Simulation summary

MS-PBEl predicts that a neutral vacancy on the vanadium sublattice (v_{V}) in cubic AlIrV6 (Pm-3) (32-atom cell) has an electronic density of states near the Fermi level (within about 0.4 eV) of 0.926 states/eV per atom.

MACE-MPA-0 (machine-learned potential) predicts that monoclinic SnTa2O6 (C2/m) has an E_f of -2.65 eV per atom.

DFT (r2SCAN) predicts that Br substituting for S (site 1 of 3) in AgCu2PS4 (Pmn21) (1 in 16) has an a of 7.628 Å, a cell length b of 6.492 Å, a lattice parameter c of 6.136 Å, an average distance from the dopant site to its 4 nearest neighbors of 2.647 Å and a relative change in volume per atom of 2.846 %.

HSE06+D3 gives rhombohedral MoSSe (R3m) an a of 3.199 Å, a lattice parameter c of 38.33 Å, a density of 6.070 g cm⁻³, a mean distance to the closest neighbouring atom of 2.426 Å and an average spacing between neighboring layers of 6.388 Å.

HSEsol gives trigonal SnGe12Si3 (P3m1) a calculated energy separation between the highest filled and lowest empty states of 0.070 eV.

DFT (r2SCAN) predicts that Ir5Ni (Pm) has an electronic density of states near the Fermi level (within about 0.4 eV) of 1.283 states/eV per atom.

PET-OMat-S (machine-learned potential) gives monoclinic Al4Cu5Ni (Cm) a G_H of 50.50 GPa, a Young's modulus E in the Hill approximation of 132.9 GPa, a ν_H of 0.316, a longitudinal sound velocity v_l (polycrystalline) of 5.593 km s⁻¹, a polycrystalline transverse sound velocity of 2.903 km s⁻¹ and a Debye temperature derived from elastic moduli of 407.0 K.

PET-OMat-S (machine-learned potential) gives substitutional As on the Ti site (As_{Ti}) in C15 Co2Ti (1 in 8) an energy of substitution of 1.20 eV.

hybrid DFT (HSE06) gives substitutional Zn on the Cu site (Zn_{Cu}) in cubic AlCuCoTi (F-43m) (1 in 8) an electronic density of states near the Fermi level (within about 0.4 eV) of 0.581 states/eV per atom.

DFT (r2SCAN) predicts that substitutional Ga on the Sn site (Ga_{Sn}) (4-fold site) in rhombohedral Sn4AgAu2 (R-3m) (25% Ga) has an electronic density of states near the Fermi level (within about 0.4 eV) of 0.341 states/eV per atom.

hybrid DFT (HSE06) gives substitutional Pd on the Ni site (Pd_{Ni}) in tetragonal NiIr3 (P4/mmm) (1 in 8) an energy of substitution of 0.51 eV.

sX-LDA predicts that substitutional H on the O site (H_{O}) (6-fold site) in cubic SnCa6O8 (Fm-3m) (1 in 16) has a calculated maximum gap around the Fermi energy of 4.275 eV and a calculated energy separation between the highest filled and lowest empty states of 0.000 eV.

hybrid DFT (HSE06) predicts that rhombohedral GaMg2(10-10) (R32) (6.2 Å film) has an electronic density of states near the Fermi level (within about 0.2 eV) of 0.359 states/eV per atom.

DFT-LDA predicts that cubic NiSrSi (P2_13) has an electronic density of states near the Fermi level (within about 0.4 eV) of 0.336 states/eV per atom.

hybrid DFT (HSE06) predicts that tetragonal AlIn4Mg5 (P4/mmm) (remark: doubtful: it includes the strain energy of another functional's geometry) has an E_f of -0.09 eV per atom.

DFT (PBEsol) predicts that tetragonal CoNb2(101) (I4/mcm) (9.6 Å film) has a work function of 4.18 eV.

hybrid DFT (HSE06) predicts that Se substituting for Cl (1-fold site) in H4Pb2CuO4Cl2 (P4mm) (1 in 4) has an a of 5.929 Å, a lattice parameter c of 5.532 Å, an average distance from the dopant site to its nearest neighbor of 2.600 Å and a relative change in volume per atom of 0.050 %.

PET-OMat-S (machine-learned potential) gives monoclinic CuNiCa3 (P2_1/m) an E_f of -0.08 eV per atom.

DFT-LDA gives trigonal Al2Ga3InN6(10-10) (P31m) (14.5 Å film) a calculated VBM–CBM gap of 1.90 eV.

r2SCAN+D3(BJ) gives substitutional Ge on the Si site (Ge_{Si}) (site 3 of 3) in monoclinic PdPtSi (Pm) (1 in 12) (remark: doubtful: it includes the strain energy of another functional's geometry) an energy of substitution of 0.89 eV.

r2SCAN+SOC predicts that substitutional Hf on the Nb site (Hf_{Nb}) (4-fold site) in tetragonal Nb5Ba2O9 (P4/mmm) (20% Hf) has an electronic density of states near the Fermi level (within about 0.4 eV) of 0.236 states/eV per atom.

hybrid DFT (HSE06) gives substitutional In on the Zn site (In_{Zn}) in monoclinic SnZnCu2Se3Te (Cm) (1 in 4) an electronic density of states near the Fermi level (within about 0.4 eV) of 0.154 states/eV per atom.

DFT (PBEsol) predicts that tetragonal NiMgSi (I4/mmm) has an electronic density of states near the Fermi level (within about 0.4 eV) of 0.510 states/eV per atom.

MACE-MPA-0+D3(BJ) (machine-learned potential) gives a neutral S vacancy (site 3 of 3) in La3CoGaS7 (P63) (24-atom cell, from the pure elements) a formation energy of 2.80 eV.

SevenNet-l3i5 (machine-learned potential) gives trigonal BiNiTe (P3m1) a G_H of 10.60 GPa, a Young's modulus E in the Hill approximation of 29.31 GPa, a C11 of 68.58 GPa, a C12 of 34.91 GPa, a C13 of 33.59 GPa and a C33 of 45.19 GPa.

HSEsol gives the (11-20) surface of CaTlSbCl6 (P312) (14.0 Å film) an electron affinity χ of 3.23 eV.

DFT (PBEsol) predicts that hexagonal GaAuCr4C2(11-20) (P-6m2) (4.3 Å film) has a net magnetic moment μ of 0.36 μB/atom.

r2SCAN+rVV10 predicts that W substituting for Nb in Zr2NbSi2 (P4/mbm) (1 in 6) has an energy of substitution of 0.72 eV.

DFT (r2SCAN) predicts that hexagonal Sc2Y3Sb3 (P6_3/mcm) has an E_f of -1.08 eV per atom.

r2SCANh gives substitutional Re on the Hf site (Re_{Hf}) in tetragonal hafnium oxide (1 in 16) a calculated energy separation between the highest filled and lowest empty states of 1.577 eV, a net μ_spin per cell of 1 μB and a largest local magnetic moment (spin contribution) of 0.595 μB.

r2SCAN+rVV10 gives monoclinic HgCd2MgS4 (Pm) a calculated maximum gap around the Fermi energy of 1.490 eV and a calculated energy separation between the highest filled and lowest empty states of 1.490 eV.

r2SCAN-L gives substitutional As on the Ge site (As_{Ge}) in hexagonal Co3SrGe2 (P6/mmm) (1 in 12) an electronic density of states near the Fermi level (within about 0.4 eV) of 0.796 states/eV per atom.